optPBE-vdW run on Hf₃RhCo₂ [Cmmm, No. 65], (100) surface plane, 6.7 Å thick layer finished: work function = 4.21 eV
TM run on CrRu₃ [Imm2, No. 44], neutral Ru(Cr), supercell of 36 atoms finished: density of states within about 0.4 eV of the Fermi level = 0.959 states/eV per atom